crystal	symmetry	system	theory	result
In2AuCa(110) surface	No. 63	8.4 Å thick film	HISS+SOC	density of states within about 0.2 eV of the Fermi level 0.338 states/eV per atom
Al2C	P-3m1	(11-20) surface, 4.6 Å film	HSE06	density of states within about 0.2 eV of the Fermi level 0.205 states/eV per atom
BaSrPt	P3m1	(11-20) surface, 6.6 Å film	PBEsol	density of states within about 0.2 eV of the Fermi level 0.433 states/eV per atom
PtTa8(100) surface	No. 139	14.4 Å thick film	PBEsol	density of states within about 0.2 eV of the Fermi level 0.920 states/eV per atom
Os2PuSi2	No. 139	-	LDA	density of states within about 0.2 eV of the Fermi level 2.143 states/eV per atom; spin polarisation near the Fermi level 74.03 %; largest spin moment on one atom 4.703 μB
UB12	Fm-3m	(001) surface, 3.7 Å film	HSE06	density of states within about 0.2 eV of the Fermi level 0.227 states/eV per atom
Pd7LaAs2	No. 139	-	HSE06	density of states within about 0.2 eV of the Fermi level 0.351 states/eV per atom
AlCuNb(110) surface	No. 107	8.1 Å thick film	PBEsol	density of states within about 0.2 eV of the Fermi level 0.570 states/eV per atom
AlPtTh(10-10) surface	No. 189	6.2 Å thick film	PBEsol	density of states within about 0.2 eV of the Fermi level 0.994 states/eV per atom
CoSrSi(100) surface	No. 129	7.7 Å thick film	mBEEF	density of states within about 0.2 eV of the Fermi level 0.857 states/eV per atom
CaLaZn	I4mm	-	WC	density of states within about 0.2 eV of the Fermi level 0.843 states/eV per atom; mean Fermi velocity 2.841 10⁵ m/s
NiMoB2	No. 11	-	r2SCAN+rVV10	density of states within about 0.2 eV of the Fermi level 0.244 states/eV per atom